{"formula": "rutile germanium dioxide", "sg": "P42/mnm, No. 136", "case": "aluminum substituting for germanium adjacent to gallium substituting for germanium (Al_Ge–Ga_Ge), charge 0, spin 1, about Cs symmetry, nucleus: Al with 6 O at 1.84 to 2.00 Å, part of the defect, 2.0 Å from the atom with the most spin", "xc": "HSE06 hybrid DFT", "²⁷Al quadrupolar coupling constant [MHz]": -4.67, "quadrupolar asymmetry parameter ηQ": 0.67, "site spin magnetisation (Voronoi-cell integration) [electrons]": -0.007, "Ns↑ − Ns↓ in the atom's PAW sphere [electrons]": -0.002, "net p-electron spin within the atom's projector augmented-wave sphere [electrons]": -0.004, "d-projected spin magnetization within the atom's PAW sphere [electrons]": -0.002}
{"formula": "the reaction CCHCHCC* → CCHCHC* + C* on Rh(211) precovered with 16.9 O per nm²", "case": "1.07 nm² cell", "xc": "rev-vdW-DF2", "remark": "the layer has a lower arrangement that the search missed; the barrier may be too high, as the path starts above the reactants' lowest state; the surface itself rearranges; the layer rearranges into a lower form than its reference; may include a further rebuilding of the surface; the layer is metastable; the barrier may be too low, as DFT didn't follow the whole path", "breaking C–C bond length in the transition state [Å]": 2.03, "magnitude of the imaginary frequency at the transition state in the rigid-slab approximation [cm⁻¹]": 122, "q_ads(TS), net Bader charge [e]": -0.68, "ΔZPE‡ (forward) [eV]": -0.06}
{"formula": "amorphous Si3N4 with 4.3 NH2 and 4.3 NH per nm²", "case": "etch step (*N)SiF3 + HF(g) + HF(g) → *NH + HF(g) + SiF4(g) (HF breaking the last Si-N back bond, with a second HF as the proton's relay; once the site has reacted with 2 HF), Si site with initial d(Si–F) = 1.58, 1.58, 1.58 Å and d(Si–N) = 1.67 Å, 1.16 nm² supercell", "xc": "r²SCAN+rVV10", "remark": "one patch of a glass that a learned potential made; one site of one small amorphous model; the surface is metastable, as it has a lower form", "zero-point correction to the activation barrier from the adsorbed state [eV]": -0.01, "ZPE(TS) − ZPE(separated reactants) [eV]": 0.15}
{"formula": "OH-terminated α-quartz SiO2(0001) with 9.7 OH nm⁻² as geminal silanols", "case": "N atom (in C6H20AlN3; bonded to 2 C and Al) of reacted Al(NMe2)3 (turned into C6H20AlN3 (with H2 from the slab, on O)), coverage = 0.70/nm2", "xc": "PBEsol ΔSCF on r²SCAN+rVV10 geometries", "remark": "its lab check passed, but had no case like this; other products may be lower", "N 1s core ionization energy (relative to the vacuum level of the surface with no adsorbate, calibrated using one experimental peak) [eV]": 403.98}
{"formula": "first TS of aqueous Si–O bond scission in the low-k OSG cluster model Si(CH3)2(OH)–OSi(OH)3 by the HF2⁻ anion", "case": "3 further explicit waters, etchant at 1 mol/L, associative path; at this point: Si-F forms", "xc": "ωB97M-V/SMD//B3LYP-D4", "WBI(Si–O_leaving)": 0.73, "partial charge on the central Si from IAO population analysis [e]": 1.70, "leaving O atom charge (IAO) [e]": -1.00, "WBI of the forming Si–F bond": 0.19}
{"formula": "the reaction Al(N(CH3)2)3Cl* → Al(N(CH3)2)2Cl* + N(CH3)2* on Al/Ru-terminated RuAl(110)", "xc": "rev-vdW-DF2", "breaking Al-N bond distance at the TS [Å]": 2.59, "magnitude of the imaginary frequency at the transition state in the rigid-slab approximation [cm⁻¹]": 74, "q_ads(TS), net Bader charge [e]": -0.48, "ΔZPE‡ (forward) [eV]": -0.03}
{"formula": "amorphous In-Ga-Zn oxide (In:Ga:Zn = 1:4:1)", "case": "H atom (neighbours In at 1.90 Å (which has 4 O), In at 2.10 Å (5 O); nearest O at 2.48 and 2.63 Å) at interstitial H (charge -1; as H on metal; nearest metals In at 1.9 Å, In at 2.1 Å, Ga at 2.8 Å, In at 3.0 Å and Ga at 3.0 Å)", "xc": "HSE06 on r²SCAN geometries", "remark": "such values missed their lab check, which had only other elements; a learned potential made the glass; usually not the lowest form at this charge", "C_Q (e²qQ/h) of ²H [MHz]": 0.032, "ηQ": 0.82}
{"formula": "Ti(CH3)Cl3* → Ti(CH2)Cl3* + H* on Si-terminated C54-TiSi2(111) with 10.3 Cl/nm² preadsorbed", "case": "supercell area of 1.36 nm²", "xc": "rev-vdW-DF2", "remark": "the layer has a lower arrangement that the search missed; the surface itself rearranges; counts from the reactant's rearranged layer; the top may be too high, as its layer is in a higher form than the reactant's; may include a further rebuilding of the surface", "breaking C-H bond distance at the TS [Å]": 1.54, "magnitude of the imaginary frequency at the transition state in the rigid-slab approximation [cm⁻¹]": 1164, "q_ads(TS), net Bader charge [e]": -0.61, "ΔZPE‡ (forward) [eV]": -0.13}
{"formula": "4H-silicon carbide", "sg": "P63mc, No. 186", "case": "magnesium substituting for silicon adjacent to a carbon interstitial (Mg_Si–C_i), 4H polytype, charge -2, on the Si site with 4 C at 1.88 to 1.89 Å and the C site with 4 Si at 1.88 to 1.90 Å, atom: Si with 5 C at 1.85 to 1.94 Å, 1.9 Å from the defect", "xc": "r2SCAN meta-GGA", "ground-state q_Bader(Si) [e]": 2.80, "defect-induced change in the Bader charge on silicon [e]": 0.07}
{"formula": "α-Al2O3", "sg": "R-3c", "case": "Os on Al's site, charge -2, spin 1/2, about C1 symmetry, nucleus: Os with 6 O at 2.08 to 2.39 Å, part of the defect and with the most spin", "xc": "HSE06 hybrid DFT", "remark": "this charge is never the stable one", "site spin magnetisation (Voronoi-cell integration) [electrons]": 0.699, "Ns↑ − Ns↓ in the atom's PAW sphere [electrons]": 0.171, "net p-electron spin within the atom's projector augmented-wave sphere [electrons]": 0.005, "d-projected spin magnetization within the atom's PAW sphere [electrons]": 0.646, "f-orbital spin population in the atom's PAW sphere [electrons]": -0.002}
{"formula": "amorphous In-Ga-Zn-O (In:Ga:Zn = 2:1:2)", "case": "O atom (bonded to 1 In and 2 Ga; 3.56 Å from the defect) at interstitial H (charge -1; as H on metal; nearest metals Ga at 1.7 Å, In at 1.8 Å, Zn at 3.0 Å, In at 3.0 Å and Zn at 3.1 Å)", "xc": "r2SCAN meta-GGA", "remark": "not checked against measurements; a learned potential made the glass; usually not the lowest form at this charge; includes a lasting rearrangement of the glass; without the cell's charged background, about 0.2 eV higher per unit of positive charge; with the core hole its sign may differ", "O 1s binding energy shift in the initial-state approximation, relative to the O mean in the pristine film [eV]": -0.01, "initial-state O 1s core-level shift (CLS) from the same atom's binding energy in the pristine structure [eV]": -0.08}
{"formula": "monolayer MoTe2 with an adsorbed Fe_2 cluster", "case": "minimum-energy configuration found, non-reacted with the surface", "xc": "r²SCAN+rVV10", "remark": "this method missed its lab check; an atom lies within the surface; rests on an intact structure that is metastable against reacting with the surface", "per-atom energy with the bulk metal as zero [eV]": 2.47, "binding energy per atom relative to free atoms (positive = bound) [eV]": 2.42}
{"formula": "the reaction TiCl4* → TiCl3* + Cl* on Al-terminated Al3Ti(110) precovered with 7.1 CH3 per nm²", "case": "1.4 nm² cell", "xc": "harmonic transition-state theory on rev-vdW-DF2", "remark": "this method missed its lab check on clean surfaces' barriers; the layer has a lower arrangement that the search missed; the surface itself rearranges; the layer rearranges into a higher form than its reference, and a lower one may exist; the search may have missed a lower arrangement of the layer; the layer is metastable; getting through the layer probably has a higher barrier; only an estimate, as no saddle converged; may be too fast, as any rise to the separated fragments isn't counted", "decadic logarithm of the forward rate coefficient in s⁻¹ at 200 °C": 8.3, "decadic logarithm of the forward rate coefficient in s⁻¹ at 300 °C": 8.7, "decadic logarithm of the forward rate coefficient in s⁻¹ at 400 °C": 8.9, "log10 of the reactive sticking coefficient at 300 °C, neglecting site blocking by the layer": -4.5}
{"formula": "clean GaN(10-10) surface", "case": "Cl atom (bonded to Ta, and to Ga of the surface; one of 4 alike) of intact adsorbed TaCl5, coverage = 1.01/nm2", "xc": "r²SCAN on r²SCAN+rVV10 geometries", "remark": "partly dissociated, with a bond stretched by over 18%", "ground-state partial charge on Cl from Bader analysis [e]": -0.58, "net Bader charge of the core-ionized chlorine atom, core-hole charge included [e]": 0.04, "core-hole-induced increase in the adsorbate's Bader electron count (overestimates CT)": 0.28, "full span of initial-state Cl 2p3/2 XPS shifts within the set of like atoms (highest − lowest) [eV]": 0.07}
{"formula": "adsorbed MoO2Br2 on tetragonal MoSi2(112) (Si termination, 6.5 Br/nm² preadsorbed)", "case": "supercell area of 1.24 nm²", "xc": "optB88-vdW//rev-vdW-DF2", "remark": "the same calculation in rev-vdW-DF2 missed its lab check on clean surfaces; the surface itself rearranges; it may split as it lands; an adsorbed state may be short-lived; the layer has a lower arrangement that the search missed", "ΔE_ads relative to the clean surface (positive = weaker adsorption) [eV]": 1.04}
{"formula": "HBr/Si(100) at a coverage of 1.7 HBr per nm² (starting from the clean p(2×2) buckled-dimer surface)", "case": "recoil ejection of H from the surface, H atom 0.64 Å below the topmost atom, with 1 H-Si bond to the surface, 3.7 eV recoil along the outward surface normal, 1.18 nm² cell, 0 K, single trajectory", "xc": "r²SCAN molecular dynamics", "displacement of H along the outward surface normal after 2.14 fs [Å]": 0.53, "displacement of H along the outward surface normal after 4.96 fs [Å]": 1.05, "displacement of H along the outward surface normal after 9.24 fs [Å]": 1.56, "displacement of H along the outward surface normal after 15.34 fs [Å]": 2.05}
{"formula": "Si-O bond breaking by HF(aq) in SiGe modeled as a Si(GeH3)3-OH cluster", "case": "with 3 extra explicit water molecules and 1 M etchant, via an associative route", "xc": "ωB97M-V/C-PCM//B3LYP-D4", "remark": "this method missed its lab check; in ωB97M-V/SMD it lies below a neighboring minimum, so is no barrier from that side", "free energy of activation from the separated reactants to the first transition state at 25 °C (Si–F bond formation with 2 hydrogen transfers) [kJ mol⁻¹]": 65.4}
{"formula": "amorphous In-Ga mixed oxide with a molar In-to-Ga ratio of 1:1", "case": "Ga atom (bonded to 6 O at 1.93 to 2.34 Å), defect-free, melt-quenched sample 6", "xc": "HSE06 on r²SCAN geometries", "remark": "such values missed their lab check; a learned potential made the glass", "⁷¹Ga quadrupole coupling constant (C_Q) [MHz]": 18.0}
{"formula": "cubic zinc blende Al0.75Sc0.25N with As replacing 2.08% of the anions", "case": "fully relaxed, single Al36Sc12N47As SQS", "xc": "DFT-LDA", "remark": "not checked against measurements", "ΔE vs. wurtzite (B4) [meV per formula unit]": 98.6}
{"formula": "bare Ir(111)", "case": "Ti atom (bonded to 4 Br, and to 4 Ir of the surface) of intact adsorbed TiBr4, coverage 0.98 per nm²", "xc": "r²SCAN+rVV10", "length of the shortest titanium–bromine bond [Å]": 2.38, "longest Ti–Br bond [Å]": 2.60, "shortest adsorbate–surface Ti–Ir distance [Å]": 2.35, "maximum Ti–Ir bond distance to the substrate [Å]": 3.33, "height along the surface normal, measured from the adsorbate-free slab's topmost heavy atom [Å]": 2.3}
{"formula": "ordered Hf0.5Zr0.5O2", "sg": "Pc, No. 7", "case": "tungsten substituting for hafnium adjacent to hydrogen in an interstitial position (W_Hf–H_i), N↑ − N↓ equivalent to 2 μB at q = -1 and 1 μB at q = -2, higher-lying local minimum at q = -2", "xc": "DD-r²SCAN", "remark": "such barriers missed their lab check, and real ones can be far lower", "classical electron-capture energy barrier from the crossing of the configuration-coordinate curves, initial charge -1 [eV]": 0.00, "Marcus barrier for conduction-band electron capture by the -1 charge state [eV]": 0.00}
{"formula": "a-Al2O3/a-In3GaZn2O8 stack", "case": "O atom (bonded to 1 Al at 1.87 Å, 1 Zn at 1.93 Å and 1 In at 2.11 Å; 2.1 Å from the defect's centre; 0.6 Å into the amorphous In3GaZn2O8 from the interface) at an In vacancy with added H (charge +1; spin moment 1 μB; 1.6 Å into the amorphous In3GaZn2O8 from the interface) in a stack", "xc": "r²SCAN ΔSCF on HSE06 geometries", "remark": "atoms' shifts narrowly missed their lab check; one small model of the interface; the mean of any spin-split line; the passivant doesn't stay bonded at the defect", "EB − ⟨EB⟩ for O 1s (average taken inside the amorphous In3GaZn2O8 without the defect) [eV]": -0.61}
{"formula": "AbC BcA-stacked SnSSe/HfSe2 heterobilayer with SnSSe on top, ordered S-Sn-Se from the bottom", "case": "stacking order: bottom → top, anions: uppercase, in-plane lattices: strained to match", "xc": "DFT-LDA", "remark": "not checked against measurements; rough, as the gap is nearly or fully closed", "E_rel (reference: AbC AbC stacking) [meV per unit cell]": 32.90, "van der Waals gap (distance between facing atomic planes) [Å]": 2.937, "ΔV (top vacuum − bottom vacuum) [mV]": 129.8, "frequency of the shearing vibration between rigid layers [cm⁻¹]": 12.1, "rigid-layer LBM frequency [cm⁻¹]": 29.8}
{"formula": "a-InGaZnO4 at a low density of 5.24 g/cm³", "case": "H atom (neighbours Ga at 1.64 Å (which has 3 O), Ga at 1.84 Å (3 O); nearest O at 2.65 and 2.74 Å) at an O vacancy holding one H (charge 0; as H on metal; the missing O was bonded to 2 Ga and 1 Zn; nearest metals Ga at 1.8 Å, Ga at 1.8 Å, In at 3.0 Å, Zn at 3.1 Å and Zn at 4.0 Å)", "xc": "r2SCAN meta-GGA", "remark": "a learned potential made the glass; this form is never the stable one in HSE06", "Ns↑ − Ns↓ in the atom's PAW sphere [electrons]": 0.007}